an isolated pair of neutral Be and Zn atoms, lowest electronic state found, classical scattering by the repulsive part of the potential, by centre-of-mass energy by scalar-relativistic ωB97M-V (remark: not checked against measurements) => momentum transfer cross-section σmt at a collision energy of 100 eV 1.80 Å², momentum transfer cross-section σmt at a collision energy of 300 eV 0.950 Å², momentum transfer cross-section σmt at a collision energy of 1000 eV 0.397 Å², momentum transfer cross-section σmt at a collision energy of 3000 eV 0.156 Å²
Mo(110), with half a layer of O in threefold hollows (2×1), O atom (bonded to Mo, and to 2 Mo of the surface) of intact adsorbed MoO2Cl2, coverage 0.89 per nm² by RPBE ΔSCF on r²SCAN+rVV10 geometries (remark: not checked against measurements; partly dissociated, with a bond stretched by over 18%) => O 1s binding energy shift relative to O bonded to Mo in gas-phase MoO2Cl2 (work function of the adsorbate-free surface added) -2.66 eV
amorphous SiO2 with 4.1 OH per nm², reaction O-H* + Ta(NMe2)5 → O-Ta(NMe2)4* + HNMe2 (Ta(NMe2)5 = pentakis(dimethylamido)tantalum) at a full inhibitor layer of bis(dimethylamino)dimethylsilane (bound by SiMe2(NMe2)2 + H* → SiC4H12N* + C2H7N; 2.1 per nm²), 1.45 nm² cell, gas at 10 Pa by transition-state theory on ωB97M-V//r²SCAN+rVV10 (remark: not checked against measurements; an unconfirmed saddle; one patch of a glass that a learned potential made; the slab has a lower form; with estimated vibrations) => log10(net TOF / s⁻¹) at 150 °C, without competing reactions -8.8, log10(net TOF / s⁻¹) at 250 °C, without competing reactions -8.3, log10(net TOF / s⁻¹) at 350 °C, without competing reactions -7.9
tetragonal zirconia, silver atom occupying a zirconium lattice site (Ag_Zr), each chemical potential set to the energy per atom of the pure element by DFT-HSE06 (remark: a hybrid suits this metal reservoir poorly; not checked against measurements) => ΔEf(q = -3) with the Fermi energy at the VBM 19.48 eV
H2* + O* -> OH* + H* step on the Ru(10-11) slab by r²SCAN+rVV10//rev-vdW-DF2 (remark: not checked against measurements) => energy change of the surface reaction, each species adsorbed on its own -0.31 eV
gas-phase reaction HfCp2Cl2 + cyclo[CH2SiH2CH2SiH2] → Hf(CH2SiH2CH2SiH2Cl)Cp2Cl, second reactant: a molecular model of a carbosilane ring of two Si; surface modeled: a low-k organosilicate by r²SCAN-D4//ωB97X-D3(BJ) (remark: not checked against measurements) => enthalpy change of the reaction at 298 K -8.2 kJ mol⁻¹
amorphous In-Ga mixed oxide with a molar In-to-Ga ratio of 3:1, In atom (bonded to 6 O at 2.10 to 2.50 Å), no defects, quench #3 by HSE06 on r²SCAN geometries (remark: such values missed their lab check, which had only other elements; a learned potential made the glass) => quadrupole coupling constant C_Q of ¹¹⁵In -194 MHz
SnO2 (P42/mnm) with Nb on 6.25% of the Sn sites (1.7×10²¹ cm⁻³), periodic array of neutral dopants, at the undoped r2SCAN lattice, no spin-orbit coupling by DFT-r2SCAN (remark: not checked against measurements; dopant states pin the Fermi level, so the carrier count is an estimate) => host-core-aligned shift of the valence band maximum (VBM) with doping -0.025 eV, fraction of spectral weight preserved at the valence band edge 100 %, Nb character at the top of the valence band 0.0 %, spin splitting at the top of the valence band (E_minority − E_majority) -0.002 eV, conduction-band shift ΔEc relative to the undoped crystal, aligned at the host cores 0.216 eV, fraction of spectral weight preserved at the conduction band edge 90 %